{"compound": "HfTaO3N", "space_group": "P21", "method": "DFT-HSE06", "formation enthalpy [eV/atom]": -2.78}
{"compound": "ordered HfPtSn0.5Ge0.5", "space_group": "P-4m2", "method": "r2SCAN+rVV10", "atomic volume [Å^3/atom]": 20.1}
{"compound": "Bi2CrV2WO14", "space_group": "P-1", "method": "r2SCAN+rVV10", "theoretical density [g/cc]": 6.47}
{"compound": "Cu3PS4 (copper thiophosphate)", "space_group": "I-42m", "system": "H in an interstitial position (H_{i})", "method": "r2SCAN, against HSE06's band edges", "donor depth below E_c [eV]": 1.04, "energy of the defect's acceptor level (E_VBM = 0) [eV]": 1.08, "deepest defect level measured from the nearest band edge [eV]": 1.04, "formation energy of H_i⁺ at the VBM [eV]": 0.90}
{"compound": "Cr4ReB3 (103)", "space_group": "I4/mcm", "method": "DFT-r2SCAN", "surface energy σ [J m⁻²]": 2.88}
{"compound": "La2Y", "space_group": "I4/mmm", "system": "non-spin-polarized", "method": "r2SCAN+rVV10", "formation enthalpy [eV/atom]": 0.05}
{"compound": "Sr4PtBO3N (001)", "space_group": "P4/nmm", "method": "r2SCAN+rVV10", "vacuum work function [eV]": 1.20}
{"compound": "Be4B6O13", "space_group": "R3m", "method": "DFT-HSE06", "formation enthalpy [eV/atom]": -2.60}
{"compound": "BaB4", "space_group": "I4/mmm", "method": "r2SCAN+rVV10", "magnetization M [μB per atom]": 0.00}
{"compound": "Al24ZrGe4TcO48", "space_group": "P2", "method": "DFT-r2SCAN", "atomic volume [Å^3/atom]": 10.1}
{"compound": "Sr32O31", "space_group": "P2/m", "system": "(001) surface", "method": "RPBE", "RPBE ΔE_ads(*C) [eV]": 4.87}
{"compound": "Co3Ir", "space_group": "Amm2", "method": "DFT-r2SCAN", "magnetization M [μB per atom]": 1.56}
{"compound": "Ba4CuScHf2O9Se", "space_group": "P4/nmm", "method": "DFT-HSE06", "calculated minimum direct band gap [eV]": 2.86, "calculated band gap in the presence of spin-orbit coupling [eV]": 2.77}
{"compound": "K4Ba4Bi4HfSn3O24", "space_group": "I-42m", "method": "DFT-r2SCAN", "modulus of elasticity in shear [GPa]": 92, "elastic modulus (E) [GPa]": 225}
{"compound": "Ti2V3Tc4", "space_group": "P-3m1", "method": "DFT-r2SCAN", "atomic volume [Å^3/atom]": 14.1}
{"compound": "ordered Ga0.75Al0.25N", "space_group": "Pmn21", "method": "DFT-r2SCAN", "magnetization M [μB per atom]": 0.00}
{"compound": "anti-CdI2-type dititanium oxide", "method": "DFT-r2SCAN", "atomic volume [Å^3/atom]": 12.1}
{"compound": "BaHf2TiN4", "space_group": "R-3m", "method": "DFT-r2SCAN", "area-weighted mean surface energy from the Wulff construction [J m⁻²]": 0.84, "dominant facet family's share of the equilibrium crystal shape (ECS) area [%]": 43, "flatness of the minimum-surface-energy crystal shape": 1.86, "elongation of the equilibrium crystal shape": 1, "sphericity of the Wulff shape": 0.81, "E_f of a 5 nm nanoparticle [eV/atom]": -1.546}
{"compound": "AgCr2F7", "space_group": "Pnma", "system": "(010) surface", "method": "DFT-r2SCAN", "surface energy σ [J m⁻²]": 0.45}
{"compound": "BaCdSiSe4", "space_group": "Ama2", "method": "r2SCAN+rVV10", "formation enthalpy [eV/atom]": -1.19}
{"compound": "Tl15Sr16AuBr32Cl16", "space_group": "Cm", "method": "r2SCAN+rVV10", "formation enthalpy [eV/atom]": -1.93}
{"compound": "YCo3B2 (10-11)", "space_group": "P6/mmm", "method": "DFT-r2SCAN", "vacuum work function [eV]": 3.94}
{"compound": "Pd8AlSi3", "space_group": "Pm-3m", "method": "DFT-r2SCAN", "theoretical density [g/cc]": 8.63, "cohesive energy [eV/atom]": 4.85, "Fermi-level density of states [per eV per atom]": 0.446}
{"compound": "Mg2Sn7Sb2Te8", "space_group": "R-3m", "method": "a learned potential, on a structure that the potential relaxed and DFT didn't", "volume of the MLFF-optimized structure without DFT optimization [Å^3/atom]": 31.47, "E_f (MLIP energy and geometry, not DFT-relaxed) [eV/atom]": -0.305, "machine-learned force field energy above the hull of competing phases (MLFF-optimised geometry, not optimised by DFT) [meV/atom]": 120}